Simulation summary

Zn2Pt2Sm (P4/mmm, no. 123) by HSE06 => density of states within about 0.2 eV of the Fermi energy 0.754 states/eV per atom, spin polarization near EF 55.27 %, max. atomic spin moment ms 5.196 Bohr magnetons
gamma-PbGe4O9, uniaxial strain ∥ [100]: +2.4% by evGW0@PBEsol => calculated band gap Eg 5.39 eV
C5H5Br2N (Pca21, no. 29) by r²SCAN+D3(BJ) => calculated min. direct gap 2.746 eV
TiCo4Ge3 (I4/mmm) by PBEsol => c13 163.6 GPa, c33 219.7 GPa, c44 42.53 GPa, max. atomic spin moment ms 0.695 Bohr magnetons, ν (Hill average) 0.422, aggregate compressional wave velocity VP 5.054 km s⁻¹
IrMnLiO6 (P-31c, no. 163) by r2SCAN (remark: doubtful) => formation energy from the elements -1.27 eV atom⁻¹
rock-salt HfN by LDA => bulk modulus 310 GPa [experiment: bulk modulus = 306 GPa (rock salt)]
MnZr2S4 (Fd-3m, no. 227), in the ferromagnetic phase by HSEsol => max. atomic spin moment ms 4.254 Bohr magnetons
C34H44 (P-1, no. 2), 3 GPa by vdW-DF2 (remark: doubtful) => directionally averaged hole effective mass (harmonic mean) 4.323 m_e
Pd2Rb3CsH8 (P-4, no. 81) by r2SCAN => me* 0.99 m_e
Mg2AsBiO6 (R3, no. 146) by PBEsol (remark: without LO-TO splitting) => highest Γ-point phonon frequency 669 cm⁻¹
Mg2Cu4SiGeS6Se2 (Cm), at 15 GPa by r2SCAN => me* 0.41 m_e
VZrHf2N4 (Pmmm, no. 47), 6 GPa by r2SCAN => longest V–neighbour distance in the first coordination sphere 2.227 Å, relative volume change -2.175 %
CuIrMnTi (P42/mmc, no. 131) by PBEsol => mean atomic volume 13.1 Å3/atom
MoTa7 (I4/mmm, no. 139) by r2SCAN => mean atomic volume 17.7 Å3/atom
Hg4ZnMgS6 (Cm, no. 8) by PET-OMat-S+D3(BJ) (machine-learned potential) (remark: without LO-TO splitting) => highest Γ-point phonon frequency 355 cm⁻¹
RuSb4 (C2221, no. 20) by TASK => calculated band gap Eg 0.43 eV
UCdO4 (Cmmm), +2.4% uniaxial strain along [001] by HISS => calculated min. direct gap 4.709 eV
Ti2PSb (P63/mmc, no. 194) by optB88-vdW => density of states within about 0.2 eV of the Fermi energy 0.400 states/eV per atom
GaBPAs (R3m), +2.4% biaxial strain in the (0001) plane, other dimensions held by optB88-vdW => energy relative to the unstrained structure 13.43 meV per atom, average in-plane stress (tensile positive) 4.760 GPa
CdF2 (Pnma), +2% biaxial strain in the (010) plane by HSE06 => longest F–neighbour distance in the first coordination sphere 2.347 Å, out-of-plane strain ε⊥ for the (010) orientation -1.611 %
AlCsTe2 (C2/c, no. 15) by TASK => calculated min. direct gap 3.814 eV
PbSiGe2 (Pmm2, no. 25), using the SnSiGe2 cell parameters by PBEsol => density of states within about 0.2 eV of the Fermi energy 0.099 states/eV per atom, Voigt–Reuss–Hill shear modulus 30.81 GPa, isotropic Young's modulus in the Voigt–Reuss–Hill (VRH) scheme 80.33 GPa, ν (Hill average) 0.304, aggregate compressional wave velocity VP 4.146 km s⁻¹, transverse acoustic velocity vT in polycrystalline form 2.201 km s⁻¹
CuUAs2 (P4/nmm, no. 129) by PBEsol => density 10.54 g/cm³, average nearest-neighbor distance 2.667 Å, unit-cell parameter a 3.905 Å, unit-cell parameter c 9.324 Å, average of the 4 shortest interatomic distances from the Cu site 2.501 Å [experiment: density = 10.04 g/cm³ (tetragonal)]
Al2AuS3I (Cm, no. 8) by PBEsol => directionally averaged hole effective mass (harmonic mean) 1.278 m_e